Simulation summary

1. NiTa$_{2}$Te$_{2}$O$_{10}$ (space group P$\bar{1}$), T = 600 K: r²SCAN+U upper cut-off frequency enclosing 50% of the integrated spectral thermal conductivity κ(ω) 55 cm-1, upper cut-off frequency enclosing 90% of the integrated spectral thermal conductivity κ(ω) 336 cm-1
2. Y$_{3}$GaC (space group Pm$\bar{3}$m): HSE06 + spin-orbit coupling Seebeck coefficient at zero doping and T = 300 K -33 μV/K, Seebeck coefficient at zero doping and T = 600 K -25 μV/K, Seebeck coefficient at zero doping and T = 900 K -14 μV/K
3. Ca3BiN (space group P63/mmc), at 300 K: r²SCAN+rVV10 frequency at 50% cumulative lattice thermal conductivity for 100 nm grains 101 cm-1, frequency at 90% cumulative lattice thermal conductivity for 100 nm grains 248 cm-1
4. Sc2Rh3In (space group P-3m1): r2SCAN meta-GGA resistivity temperature coefficient α at room temperature 0.37 % per K, ρ(77 K) 2.6 μΩ cm, lowest 8 nm nanowire resistivity among the three axes at room temperature 77 μΩ cm, current-weighted electron mean free path at room temperature 29 nm, Drude relaxation time at room temperature 59 fs, Wiedemann–Franz electronic thermal conductivity at room temperature 42 W/(m K)
5. CaHfO$_{3}$ (calcium hafnate) (space group R$\bar{3}$), T = 300 K: r2SCAN meta-GGA lattice component of thermal conductivity (κ$_{l}$) 10 W/(m K), lattice thermal conductivity without isotope scattering 10 W/(m K), lattice thermal conductivity κ$_{L}$ for 100 nm grains 5.4 W/(m K), lattice component of thermal diffusivity 4.1 mm²/s, constant-volume heat capacity 2.42 MJ/(m³ K), specific-heat-weighted anharmonic phonon linewidth in percent of frequency 1.7
6. CuGaI$_{4}$ (space group I$\bar{4}$): r²SCAN + spin-orbit coupling Seebeck coefficient at zero doping and T = 900 K -190 μV/K
7. AlGeO$_{3}$ (space group P$\bar{3}$1m): r2SCAN meta-GGA √⟨u²⟩ per Cartesian component for Al at 0 K 0.042 angstrom, √⟨u²⟩ per Cartesian component for Ge at 0 K 0.033 angstrom, √⟨u²⟩ per Cartesian component for O at 0 K 0.050 angstrom
8. CaBe$_{2}$P$_{2}$ (space group P$\bar{3}$m1): HSE06 + spin-orbit coupling intrinsic thermopower at 900 K with a scattering rate proportional to the density of states 555 μV/K